{"formula": "isolated system of one neutral oxygen atom and one neutral mercury atom", "case": "lowest electronic state found, head-on collision, by centre-of-mass energy", "xc": "scalar-relativistic Hartree-Fock", "remark": "not checked against measurements", "minimum approach distance at an energy of 1 eV [Å]": 1.956, "minimum approach distance at an energy of 3 eV [Å]": 1.687, "minimum approach distance at an energy of 10 eV [Å]": 1.415, "minimum approach distance at an energy of 30 eV [Å]": 1.182, "minimum approach distance at an energy of 100 eV [Å]": 0.929, "minimum approach distance at an energy of 300 eV [Å]": 0.708}
{"formula": "near-interface Si dangling bond (back bonds: 2 Si, 1 O) in HfO2 on Si(001)", "case": "0.6 Å into the Si from interface 2, the lower (001) face of Si against HfO2, total charge +1, reaction: Si-H + H on an anion → bare Si + H2", "xc": "HISS", "remark": "one path at one site in one model; the same calculation in HSE06 missed its lab check", "transition state (TS) energy with the noninteracting neutral dangling bond, H2 gas molecule and Si valence-band-edge hole as the reference [eV]": -0.40, "relative energy of the final state (zero = isolated neutral dangling bond + H2 gas + hole at EV of Si) [eV]": -0.51}
{"formula": "a-HfF4", "case": "reaction Hf* + 4 F* + 2 Hacac(g) → Hf vacancy + HfF2(acac)2(g) + 2 HF(g) at a top Hf atom (originally bonded to 6 F), 1.39 nm² cell", "xc": "HSE06-D3(BJ)//r2SCAN+rVV10", "remark": "r2SCAN+rVV10 missed its lab check on which materials etch; one site of one small amorphous model", "overall reaction energy per atom removed [eV]": 2.17}
{"formula": "amorphous InGaZnO4 (cooled at 270 K/ps)", "case": "O atom (bonded to 2 In and 1 Ga; 3.41 Å from the defect) at an O vacancy holding one H (charge +1; as H on metal; the missing O was bonded to 1 In, 1 Ga and 1 Zn; nearest metals Ga at 1.8 Å, Zn at 1.9 Å, In at 2.2 Å, Zn at 3.2 Å and Ga at 3.2 Å)", "xc": "r2SCAN", "remark": "such values missed their lab check; a learned potential made the glass", "C_Q (e²qQ/h) of ¹⁷O [MHz]": 4.95, "η (EFG)": 0.15}
{"formula": "the gas-phase dissociation CrMe → Cr + CH3", "xc": "r2SCAN-D4//ωB97X-D3(BJ)", "remark": "not checked against measurements", "D_0 [eV]": 1.82}
{"formula": "amorphous HfO2 with 6.7 OH per nm²", "case": "F atom (bonded to Hf of the surface) of reacted XeF2 (split into Xe (with no bond to the surface) and 2 × F (on Hf)), coverage 0.84 per nm²", "xc": "r2SCAN+rVV10", "remark": "one small patch, and a learned potential made the glass; other products may be lower", "adsorbate–substrate bond distance d(F–Hf) [Å]": 1.96, "Δz above the uppermost heavy atom of the adsorbate-free surface [Å]": -1.5}
{"formula": "the aqueous equilibrium [MoO2(OH)2(H2O)] + Cl⁻ + H⁺ ⇌ [MoO2Cl(OH)(H2O)2]", "xc": "ωB97M-V/SMD//B3LYP-D4 with 12 explicit outer waters", "remark": "not checked against measurements, and ωB97M-V/SMD's mean absolute error on binding constants is 1.8 log units", "base-10 logarithm of the equilibrium constant at 25 °C": 2.3, "standard free energy of reaction (ΔG°_r, 25 °C) [kJ mol⁻¹]": -13.3}
{"formula": "Cu(111) with adsorbed NH and no other surface species or termination layer", "case": "coverage 1.14 per nm², intact", "xc": "r2SCAN+rVV10", "remark": "this method missed its lab check", "adsorption energy (negative if bound) [eV]": -3.84}
{"formula": "gaseous (tert-butylimido)tris(diethylamido)tantalum (Ta(NtBu)(NEt2)3)", "case": "N atom (bonded to 2 C and Ta; one of 3 alike), isolated molecule", "xc": "RPBE ΔSCF on r2SCAN+rVV10 geometries", "remark": "its lab check passed, but lacked some of these elements", "vacuum-referenced N 1s core-level binding energy calibrated against one experimental peak [eV]": 402.73, "N 1s chemical shift referenced to the nitrogen atom bonded to 3 H in the free NH3 molecule [eV]": -2.79}
{"formula": "bare TiN(100) surface", "case": "reaction MoO2Cl2 → MoO2Cl* + Cl* at a full inhibitor layer of CF3COOH (bound by CF3COOH → C2O2F3* + ½ H2; 5.6 per nm²), 1.78 nm² cell", "xc": "optB88-vdW//r2SCAN+rVV10", "remark": "not checked against measurements; a higher saddle may lie on the way; its electronic state is in doubt", "ΔE‡ relative to the separated reactants [eV]": 2.73, "transition-state energy relative to the adsorbed state [eV]": 3.08, "TS energy on the inhibited surface relative to that on the uninhibited surface, each at its best site [eV]": 6.22}
{"formula": "single tungsten adatom on Mo(110) whose surface layer is a quarter Ni", "xc": "r2SCAN+rVV10", "remark": "the added element's arrangement is assumed", "distance to the closest Mo atom at the transition state for the easiest surface hop [Å]": 2.28, "vertical distance above the clean surface's outermost atom at the saddle of the minimum-barrier hop [Å]": 1.78, "Bader charge at the saddle point of the lowest-barrier hop [e]": -0.14, "magnitude of the Hirshfeld atomic spin population N↑ − N↓ of the adatom at the easiest hop's saddle point [Bohr magnetons]": 0.00}
{"formula": "4H-SiC", "sg": "P63mc", "case": "interstitial H next to interstitial O, 4H polytype, charge 0, spin 1/2, about C1 symmetry, nucleus: H with 1 C at 1.09 Å, part of the defect, 2.24 Å from the atom with the most spin", "xc": "r2SCAN on HSE06 geometries", "remark": "this charge is never the stable one", "isotropic component of the ¹H hyperfine tensor [MHz]": -0.80, "T(¹H) (A∥ = A_iso + 2T) [MHz]": 1.53, "spin density integrated over the atom's Voronoi cell [electrons]": 0.010}
{"formula": "gas-phase reaction InMe2(OiPr) + HF → InMeF(OiPr) + CH4", "xc": "transition-state theory on CCSD(T)//PBE0-D3(BJ)", "remark": "not checked against measurements; the barrier from the reactants' complex may be much higher", "log10 of the pseudo-first-order rate constant in s⁻¹ at 100 Pa of co-reactant and 200 °C": -1.3, "log10 of the pseudo-first-order rate constant in s⁻¹ at 100 Pa of co-reactant and 300 °C": -0.6, "log10 of the pseudo-first-order rate constant in s⁻¹ at 100 Pa of co-reactant and 400 °C": -0.1}
{"formula": "cleavage of an isolated Ni(CO)⁻ ion into Ni⁻ and neutral CO", "xc": "ωB97M-V//ωB97X-D3(BJ)", "remark": "not checked against measurements; unsure, as CCSD(T) disagrees; the double hybrid and the other functionals disagree; may be wrong, to judge by measurements", "fragmentation energy at 0 K [eV]": 0.60}
{"formula": "the gas-phase dissociative ionization e⁻ + CdF2 → CdF + F⁺ + 2 e⁻", "xc": "ωB97M-V//ωB97X-D3(BJ)", "remark": "not checked against measurements", "0 K thermochemical threshold energy [eV]": 21.92}
{"formula": "atomic F adsorbed on fluorinated rutile TiO2(110), with 5.2 terminal F and 5.2 bridging F per nm²", "case": "coverage 0.87 per nm²", "xc": "HSE06-D3//r2SCAN+rVV10", "remark": "not checked against measurements; depends on the slab's thickness; the surface is metastable, as it has a lower form; a bond of the surface opens", "adsorption energy (negative if bound) [eV]": -1.68, "E_ads (vs. ½ F2) [eV]": -0.90}
{"formula": "(100) germanium with a 2×1 dimer reconstruction and every dimer atom singly Cl-terminated", "case": "etch step (*Ge)2(*GeCl)GeCl + H2O(g) → (*Ge)2GeCl(OH) + *GeHCl (H2O breaking the Ge-Ge dimer bond), 1.28 nm² cell", "xc": "transition-state theory on HSE06-D3(BJ)//r2SCAN+rVV10", "remark": "r2SCAN+rVV10 missed its lab check on barriers", "log10 of the reaction rate per free site in s⁻¹ from the gas phase at 1 Torr and 25 °C": -14.6, "log10 of the reaction rate per free site in s⁻¹ from the gas phase at 1 Torr and 250 °C": -7.6, "log10 of the reaction rate per free site in s⁻¹ from the gas phase at 1 Torr and 600 °C": -3.7, "decadic logarithm of the barrier-crossing rate constant in s⁻¹ from the adsorbed state at 25 °C": -8.8, "decadic logarithm of the barrier-crossing rate constant in s⁻¹ from the adsorbed state at 250 °C": 0.0, "decadic logarithm of the barrier-crossing rate constant in s⁻¹ from the adsorbed state at 600 °C": 4.6}
{"formula": "rock salt Al0.67Sc0.33N with B on 16.7% of the cation sites", "case": "stress-free, one quasi-random Al24Sc16B8N48 cell", "xc": "LDA", "remark": "the same calculation in HSE06 missed its lab check", "calculated band-gap energy (counting any defect levels) [eV]": 1.51}
{"formula": "gas-phase dissociative electron attachment e⁻ + GeMe3(OPh) → GeMe3⁻ + OPh", "xc": "ωB97M-V//ωB97X-D3(BJ)", "remark": "not checked against measurements", "0 K thermochemical threshold energy [eV]": 2.14}
{"formula": "gas-phase dissociation ZrCpF2 → ZrF2 + Cp", "xc": "ωB97M-V//ωB97X-D3(BJ)", "remark": "not checked against measurements; a ground state's spin is unsure", "D_0 [eV]": 4.69}
{"formula": "cyclo-C(CH2CH3)CH2CH2CH2CH2 adsorbed on Rh(211)", "xc": "rev-vdW-DF2", "net adsorbate charge (Bader partitioning of the electron density) [e]": 0.03, "work function change upon adsorption at one adsorbate per 1.07 nm² [eV]": -1.01, "top harmonic vibrational frequency of the adsorbed species [cm^-1]": 3009}
{"formula": "Σ5 (310)[001] symmetric tilt coincidence-site-lattice boundary in CsCl-type NiAl with Ru occupying the Al site", "case": "one solute atom per 0.78 nm²", "xc": "RPBE", "remark": "not checked against measurements", "Δ(2γ_int) per solute atom in the Rice-Wang model, solute in the as-cleaved position (negative = embrittling) [eV]": 0.58}
{"formula": "initially bare Si0.5Ge0.5(100), with buckled dimers (p(2×2)), after adsorbing 13.1 F per nm²", "case": "reaction HF(g) → F(surface) + 1/2 H2(g), 1.23 nm² cell", "xc": "rev-vdW-DF2//r2SCAN+rVV10", "remark": "r2SCAN+rVV10 missed its lab check on metals; a rebuilt layer, which a real surface needn't reach; one random arrangement of the alloy", "average reaction energy from zero to this coverage [eV]": -1.43}
{"formula": "α-cristobalite SiO2(101) with 4.9 single silanols per nm²", "case": "reaction O-H* + BBr3 → O-BBr2* + HBr (first ligand exchange), 1.63 nm² cell", "xc": "transition-state theory on r2SCAN+rVV10", "remark": "this method missed its lab check on barriers", "log10 of the reaction rate per free site in s⁻¹ from the gas at 1 Torr and 300 °C": 4.3, "log10 of the reaction rate per free site in s⁻¹ from the gas at 1 Torr and 400 °C": 3.7, "log k (base 10, s⁻¹) referenced to the adsorbed state, T = 100 °C": 9.2, "log k (base 10, s⁻¹) referenced to the adsorbed state, T = 200 °C": 9.9, "log k (base 10, s⁻¹) referenced to the adsorbed state, T = 300 °C": 10.3, "log k (base 10, s⁻¹) referenced to the adsorbed state, T = 400 °C": 10.6}